| Crystal | Symmetry | System | expt. | Functional | Remark | Result |
|---|---|---|---|---|---|---|
| chalcopyrite CuBSe2 | No. 122 | Te at the Cu position, site fraction 1/10 | - | DFT-r2SCAN | - | total spin moment m_s of the cell 1 μB; maximum local spin moment 0.300 μB |
| hexagonal Ti5Si3 | - | Fe at the Si position, site fraction 1/12 | - | DFT-r2SCAN | - | substitution energy 2.81 eV |
| TaNbO5 | No. 8 | - | - | DFT-HSE06 | - | E_f -2.80 eV atom⁻¹ |
| wurtz-kesterite Li2CoSnS4 | - | Ni at the Li position (site 2 of 2), site fraction 1/8 | - | DFT (LDA) | - | total spin moment m_s of the cell 13 μB; maximum local spin moment 2.231 μB |
| CsIF | I4/mmm | (101) surface, 8.5 Å film | - | optB86b-vdW | - | E_vac − E_CBM 2.68 eV |
| Zr3Ge2SiN8 | No. 44 | Nb at the Zr position (6-fold site), site fraction 1/6 | - | DFT-PBEsol | - | substitution energy 1.37 eV |
| Y2Pt4Ge3Si | No. 115 | neutral Ge interstitial, 30-atom host supercell | - | DFT-r2SCAN | - | largest displacement magnitude among host-lattice atoms 1.808 Å |
| Hf2ZrNi4Si4 | C2/m | neutral Ni-on-Si antisite (9-fold site), 33-atom cell, from the pure elements | - | DFT-PBEsol | - | E_f 1.79 eV |
| LaRu2AlO6 (010) surface | No. 31 | thickness t = 11.1 Å | - | DFT-HSE06 | doubtful | theoretical lowest direct band-gap energy E_dir 0.446 eV |
| BaSrGa4O8 | Imm2 | - | - | DFT-HSE06 | - | theoretical largest gap near E_F 4.932 eV; theoretical occupied-unoccupied gap 4.932 eV |
| Nb4MoGe3 | No. 15 | neutral Mo antisite on the Ge site (next to 2 Ge and 8 Nb), 32-atom host supercell | - | HSE12s | - | density of electronic states g(E) within roughly 0.4 eV on either side of the Fermi level 0.461 states/eV per atom |
| Fe5PtPdNi3 | No. 99 | - | - | DFT-PBEsol | - | minimum optical phonon frequency ω_min at the Γ point (imaginary modes negative) 58.47 cm^-1 |
| Cd4HgSeTe4 | Cm | neutral Te vacancy (next to 4 Cd), 30-atom cell, from the pure elements | - | rVV10 | doubtful: it includes the strain energy of another functional's geometry | E_f 1.87 eV |
| Ti2FeAl3 | P63/mmc | neutral Fe-on-Ti antisite, 36-atom cell, from the pure elements | - | MACE-MPA-0 (machine-learned potential) | - | E_f 1.25 eV |
| Ti4SiN2 | No. 63 | neutral N interstitial, 42-atom cell, μ_i = μ_i(pure element) | - | vdW-DF-cx | doubtful: it includes the strain energy of another functional's geometry | E_f -1.27 eV |
| Lu2O3 (0001) surface | No. 167 | thickness t = 4.9 Å | Lu2O3 (Ia-3): electron affinity = 2 eV | HISS | - | E_vac − E_CBM 1.02 eV |
| Y4RuNi3 | P4/mmm | - | - | PET-OMat-S (machine-learned potential) | - | minimum optical phonon frequency ω_min at the Γ point (imaginary modes negative) 47.31 cm^-1 |
| MnGaGe | No. 129 | Re at the Ge position, site fraction 1/8 | - | DFT-r2SCAN | - | cell parameter a 4.077 Å; c-axis length 5.839 Å; average bond length at the dopant site (9 nearest neighbors) 2.601 Å; change in average atomic volume 1.506 % |
| V2HfTa2C5 | No. 160 | N at the C position (next to 3 Hf and 3 Ta), site fraction 1/20 | - | DFT-PBEsol | - | substitution energy -1.48 eV |
| La2TaNbO8 | No. 5 | - | - | DFT-HSE06 | - | theoretical largest gap near E_F 5.423 eV; theoretical occupied-unoccupied gap 5.423 eV |
| PbSnS2 (010) surface | No. 12 | thickness t = 10.3 Å | - | DFT-HSE06 | - | ionization potential (IP) 4.21 eV |
| CaIrGaSn | No. 36 | - | - | DFT-PBEsol | - | E_f -0.61 eV atom⁻¹ |
| Ga2AlAs3 | No. 146 | neutral vacant As site (site 3 of 4), 48-atom host supercell | - | DFT-HSE06 | - | theoretical occupied-unoccupied gap 0.000 eV |
| LiO | No. 12 | Mg at the Li position, Mg doping level: 12.5% | - | mTASK | - | total spin moment m_s of the cell 1 μB; maximum local spin moment 0.482 μB |
| Mg5RhCu | No. 12 | - | - | SOGGA | - | density of electronic states g(E) within roughly 0.4 eV on either side of the Fermi level 0.408 states/eV per atom |
| Rh5In7 | No. 107 | neutral vacant Rh site (10-fold site), 36-atom host supercell | - | DFT-r2SCAN | - | average outward displacement of the defect's nearest neighbors 0.012 Å; largest displacement magnitude among host-lattice atoms 0.128 Å |
| ScHfRhZn | P4mm | Al substituting for Zn, 1 in 8 | - | DFT-HSE06 | doubtful: the cells may differ in a second way, such as a distortion that only some of them made, so their differences needn't come from the stated change | density of electronic states g(E) within roughly 0.4 eV on either side of the Fermi level 0.432 states/eV per atom |
| Ca2AsH (100) surface | No. 129 | thickness t = 4.4 Å | - | DFT (LDA) | - | ionization potential (IP) 3.91 eV |
| MgCd4SeTe4 | Cm | neutral Cd vacancy (site 2 of 4), 30-atom cell | - | DFT-r2SCAN | - | average outward displacement of the defect's nearest neighbors -0.156 Å; largest displacement magnitude among host-lattice atoms 0.284 Å |
| PdAg15 | No. 187 | neutral Ag interstitial, 32-atom host supercell | - | rMS-RPBEl | - | density of electronic states g(E) within roughly 0.4 eV on either side of the Fermi level 0.293 states/eV per atom |
| Au5In (110) surface | No. 10 | thickness t = 5.7 Å | - | WC | doubtful: the cells may differ in a second way, such as a distortion that only some of them made, so their differences needn't come from the stated change | E_vac − E_F 4.79 eV |
| CuCrS2 (11-20) surface | No. 160 | thickness t = 3.5 Å | - | DFT-r2SCAN | doubtful: it includes the strain energy of another functional's geometry | E_surf 0.60 J m⁻² |